Simulation summary

HSE06@PBE run on tungsten molybdenum sulfide (WMoS4) (Cm), freestanding sheet, number of layers: 1 finished: E_vac − E_CBM = 3.61 eV
PBE+D3(BJ) run on copper(II) selenide (Pmmn), freestanding sheet, 4 ML finished: WF = 4.89 eV
RPBE run on BP, (10-10) film, about 8 Å thick, with In for the outermost B finished: average DOS within approximately ±0.2 eV of the Fermi level = 0.360 states/eV per atom
DFT-PBE run on cubic Laves phase Au2Bi, point defect Ga_Bi, 1 in every 8 substituted (remark: doubtful) finished: average DOS within approximately ±0.4 eV of the Fermi level = 0.280 states/eV per atom
HSE06@PBE run on rhombohedral germanium telluride(11-20), thickness t = 6.3 Å finished: ionisation energy = 5.22 eV
PBE+D3(BJ) run on chalcopyrite silver thiogallate(110), thickness t = 14.0 Å finished: E_vac − E_CBM = 4.03 eV
PBEsol+D3(BJ) run on strontium stannate (Imma), point defect V_Sn×, 30-atom cell, chemical potentials of the pure elements (remark: doubtful: it includes the strain energy of another functional's geometry) finished: defect formation enthalpy ΔH_f = 11.37 eV
DFT-PBEsol run on In2CO (P3m1) finished: average DOS within approximately ±0.4 eV of the Fermi level = 0.175 states/eV per atom
DFT-HSE06 run on Cu3NbSeS3 (R3m) finished: calculated energy gap = 2.52 eV
DFT (LDA) run on NbMoSe4 (Pmma), sheet, 1 layer finished: WF = 5.72 eV
r2SCAN+SOC run on titanium platinum nickel silicide (Ti2PtNiSi2) (Pmn2_1), point defect Ag_Pt, 1 in every 4 substituted (remark: doubtful: it includes the strain energy of another functional's geometry) finished: substitution energy E_sub = 2.74 eV
DFT-HSE06 run on Mg3ICl5 (P31m), point defect Cl_i×, calculated in a cell of 27 atoms finished: calculated widest DOS gap near the Fermi level E_F = 3.792 eV, calculated E_LUMO − E_HOMO = 1.906 eV, net spin magnetic moment per cell = 1 μB, highest spin moment of any atom = 0.441 μB
DFT-PBEsol run on tantalum phosphide(110) (I4_1md), thickness t = 3.5 Å finished: WF = 4.32 eV
HSE06@PBE run on HfPt2SSe5 (Cm), freestanding sheet, 2 ML (remark: doubtful: the cells may differ in a second way, such as a distortion that only some of them made, so their differences needn't come from the stated change) finished: calculated direct gap E_g,dir = 1.398 eV
PW91 run on Ni3Fe intermetallic (I4/mmm), (100) surface plane, thickness t = 5.2 Å finished: WF = 4.52 eV
DFT-PBEsol run on L12 AgPt3 (Pm-3m) finished: bulk modulus B_0 = 241 GPa
r2SCAN+rVV10 run on lanthanum nickel germanide (LaNi2Ge2) (I4/mmm), (100) surface plane, thickness t = 8.3 Å finished: average DOS within approximately ±0.2 eV of the Fermi level = 0.592 states/eV per atom
DFT-HSE06 run on indium gallium aluminum arsenide (InGaAl3As5) (R3m), (11-20) surface plane, thickness t = 8.2 Å finished: calculated energy gap = 1.76 eV
MACE-MPA-0 (machine-learned potential) run on SiCO4 (C222_1), point defect B_Si, 1 in every 4 substituted finished: substitution energy E_sub = 2.64 eV
DFT-PBEsol run on CaF2-type nickel disilicide finished: average DOS within approximately ±0.2 eV of the Fermi level = 0.301 states/eV per atom, average band velocity magnitude at E_F = 6.803 10⁵ m/s
SevenNet-l3i5+D3(BJ) (machine-learned potential) run on Bi2Sb2Se3Te3 (Cm) finished: frequency of the lowest Γ-point optical mode (negative values denote imaginary frequencies) = 35.37 cm⁻¹
WC run on cadmium zinc sulfide (CdZnS2) (P-4m2), point defect Cd_Zn×, 32-atom cell, chemical potentials of the pure elements (remark: doubtful: it includes the strain energy of another functional's geometry) finished: defect formation enthalpy ΔH_f = 0.28 eV
DFT-PBEsol run on hcp rhodium metal(0001), thickness t = 4.4 Å finished: average DOS within approximately ±0.2 eV of the Fermi level = 1.859 states/eV per atom
DFT-PBE run on Sn2Ge3Si3 (P1), neutral Ge vacancy (next to 2 Ge and 2 Si), 32-atom cell finished: calculated E_LUMO − E_HOMO = 0.000 eV